Computed values

(100) In5P2AsSb2 surface (Imm2, orthorhombic), 6.5 Å thin film; HISS; calculated energy gap: 1.13 eV
SrSbS2I (P2_1/m, monoclinic); HSE06; calculated energy gap: 2.53 eV
NaGeP (P6_3mc, hexagonal); HSE06; calculated energy gap: 1.17 eV
Mg2CuInS4 (I-42m), (100) surface, 11.2 Å film; HSE06; calculated energy gap: 2.37 eV
TiNi6Al (P4/mmm, tetragonal); PBEsol; calculated energy gap: 0.00 eV
CoSn4 (I4_1/acd, tetragonal); HSE12; calculated energy gap: 0.00 eV
Pd5Ag2CuAuSn3 (Cm, monoclinic); HSE06; calculated energy gap: 0.00 eV
In2Ga2TeSe2S (Pm); r2SCAN; calculated energy gap: 0.88 eV
(11-20) Eu2PI surface (R-3m, rhombohedral), 4.3 Å thin film; HISS; calculated energy gap: 1.99 eV
Cs3K2AgSb2 (C2/m, monoclinic); r2SCAN; calculated energy gap: 1.50 eV
FeCoSb4 (P2/m, monoclinic); r2SCAN; calculated energy gap: 0.00 eV
(010) InGaAs2 surface (Amm2, orthorhombic), 8.2 Å thin film; PBEsol; calculated energy gap: 0.00 eV [measured: Ga0.5In0.5As (alloy, F-43m): band gap 0.72 eV (polycrystal, 300 K, direct, n = 5e16 to 2.5e18 cm-3, photoconductivity)]